Computed values

We ran r2SCAN+rVV10 on the reaction O-H* + SiMe2(NMe2)2 → O-SiMe2(NMe2)* + HNMe2 (SiMe2(NMe2)2 = bis(dimethylamino)dimethylsilane) on O-terminated TiN(111) with 1 ML O on the sites of the next N layer and H on 1/3 of the O atoms (0.93 nm² cell) (remark: not checked against measurements) and found that its reaction energy to the fully separated products, referenced to the separated reactants is -1.04 eV.
We ran LDA on polar orthorhombic (Pca21) Hf0.5Zr0.5O2 with Sr on 3.12% of the cation sites and compensating vacancies on 1.56% of the O sites ((001) film at +1% biaxial strain, one quasi-random Zr16Hf15SrO63 cell) (remark: not checked against measurements) and found that its a is 5.259 Å, its b is 5.053 Å and its lattice parameter c is 5.004 Å.
When an O atom (of a hydroxyl; neighbours In at 2.12 Å (which has 5 O), In at 2.21 Å (6 O), Zn at 2.36 Å (5 O); H at 0.984 Å; 0.98 Å from the defect) at interstitial H (charge +1; as a hydroxyl; nearest metals Ga at 2.5 Å, In at 2.5 Å, In at 2.5 Å, Zn at 2.7 Å and In at 3.3 Å) in a-In–Ga–Zn–O with cation ratio In:Ga:Zn = 4:1:1 is calculated with HSE06 on r2SCAN geometries (remark: such values missed their lab check; a learned potential made the glass), the C_Q(¹⁷O) is -4.76 MHz and the ηQ is 0.68.
When HfO2:Ce (Pca2₁, Ce on 6.25% of cation sites) ((001) film at -2% biaxial strain, one quasi-random Hf30Ce2O64 cell, uniform polarization reversal with oxygen crossing the cation planes, through Pbcm) is calculated with r²SCAN (remark: the same calculation in r2SCAN+rVV10 missed its lab check; real films switch at far lower fields), the Ec (intrinsic, max. path slope, forward) is 20.6 MV/cm and the intrinsic coercive field from the maximum slope of the switching path, backward is 20.5 MV/cm.
We ran HSE06 on r2SCAN geometries on a Zn atom (bonded to 4 O; 3.62 Å from the defect) at interstitial H (charge -1; as H on metal; nearest metals Zn at 1.6 Å, Zn at 1.8 Å, Zn at 2.6 Å, Ga at 2.9 Å and Zn at 3.2 Å) in Ga-Zn-O in the amorphous phase (Ga:Zn at. ratio 1:5) (remark: such values missed their lab check; a learned potential made the glass; usually not the lowest form at this charge; the sign means little, as η is near 1) and found that its C_Q(⁶⁷Zn) is -25.0 MHz.
We ran r²SCAN on polar orthorhombic (Pca21) ZrO2 with Y on 6.25% of the cation sites and compensating vacancies on 1.56% of the O sites ((001) film at -3% biaxial strain, one quasi-random Zr30Y2O63 cell, uniform polarization reversal with oxygen crossing the cation planes, through Pbcm) (remark: the same calculation in r2SCAN+rVV10 missed its lab check; real films switch at far lower fields) and found that its Ec (intrinsic, max. path slope, forward) is 16.2 MV/cm and its intrinsic coercive field from the maximum slope of the switching path, backward is 15.1 MV/cm.
We ran HSE06//r2SCAN+rVV10 on HCl-covered GaN(10-10) (6.1 HCl/nm², initially bare) (0.99 nm² cell) and found that its valence band maximum of the slab's upper half relative to vacuum is -7.68 eV and its conduction band edge of the slab's upper half on the absolute (vacuum) scale is -3.87 eV.
When a free-standing (001)-cut membrane of rutile-structured SnO2 (P42/mnm) comprising 8 cationic layers (bare) is calculated with one-shot HSE06 on r2SCAN+rVV10 orbitals and geometries (remark: this method missed its lab check; the k-mesh can miss a band edge), the ionisation potential from the bulk valence band maximum averaged over the two faces is 7.56 eV.
When surface-bound SiCl4 on silicon-terminated tetragonal WSi2(112) is calculated with detailed balance with unit sticking on rev-vdW-DF2 (remark: this method missed its lab check on binding energies), the log10 k_des (s⁻¹) at 200 °C is 11.9, the log10 k_des (s⁻¹) at 300 °C is 12.5 and the log10 k_des (s⁻¹) at 400 °C is 12.9.
We ran r2SCAN-D4/SMD//B3LYP-D4 on HCl-induced splitting of Ti(OH)2F-OTi(OH)3 (TiO2 model cluster) at its Ti–O bond under aqueous conditions (3 further explicit waters, etchant at 1 mol/L, its parts already together, a path on which the metal first binds the new group) (remark: this method missed its lab check; the metal has fewer neighbors than in many solids, so may react far more easily than its film; the metal may hold too few waters; ωB97M-V's barriers on metals are below measured ones; forms with a further bridge, which can be much lower, were left out) and found that its ΔG‡ at 25 °C (maximum rise in G from the reactants or any prior minimum) is 35.2 kJ/mol and its base-10 logarithm of the per-bond Eyring rate in s⁻¹ at 25 °C and a pre-associated etchant concentration of 1 mol L⁻¹ is 6.6.
We ran ωB97M-V/C-PCM//B3LYP-D4 with no outer waters on the aqueous equilibrium [Mn(H2O)6]²⁺ + SO4²⁻ ⇌ [Mn(SO4)(H2O)5] + H2O (ligand, in any protonation state: sulfate) (remark: the same calculation in ωB97M-V/SMD missed its lab check) and found that its decadic logarithm of the complexation constant at 25 °C is 16.2.
When the etch step HBr(g) → Br (on 1 Mo) + H (on 2 Mo) (HBr splitting its H-Br bond, starting over Mo and S) on monolayer MoS2, with one top S in 16 missing (1.40 nm² cell) is calculated with r2SCAN+rVV10, the bromine-hydrogen distance in the transition-state geometry, for the bond that breaks is 1.93 Å and the ω_imag at the TS, lower bound on its absolute value is 737 cm⁻¹.
We ran optB88-vdW//rev-vdW-DF2 on CHC* dissociation into CH* and C* on Rh(111) with 4.0 preadsorbed I atoms per nm² (1.01 nm² cell) (remark: not checked against measurements) and found that its ΔEr (each adsorbed species calculated separately) is -0.36 eV.
We ran HSE06 on Ca-doped tetragonal (P42/nmc) Hf0.5Zr0.5O2 with Ca on 9.38% of cation sites and compensating vacancies on 4.69% of O sites (stress-free, one quasi-random Zr15Hf14Ca3O61 cell) (remark: not checked against measurements; the tetragonal cell is distorted, and is tetragonal only on average; nearer to cubic than to tetragonal) and found that its shortest lattice parameter of the pseudocubic cell is 5.119 Å, its intermediate axis length of the pseudocubic unit cell is 5.125 Å and its largest of the three pseudocubic cell lengths is 5.131 Å.
When an O atom (bonded to 4 In at 2.13 to 2.50 Å) (the lower in coupling of 2 such) in am-In2O3 (defect-free, quenched sample 1) is calculated with LAK on r2SCAN geometries (remark: such values missed their lab check; a learned potential made the glass), the C_Q(¹⁷O) is 1.26 MHz.
We ran rev-vdW-DF2 on the surface reaction HCl_ads + O_ads → OH_ads + Cl_ads on Ru(0001) and found that its Cl–H distance in the transition state, breaking bond is 1.41 Å, its TS H···O distance (bond formation) is 1.52 Å, its imaginary frequency of the transition state (magnitude, rigid slab) is 248 cm⁻¹, its net Bader charge of the adsorbate at the transition state is -0.90 e and its change in forward activation energy on including zero-point energy is -0.03 eV.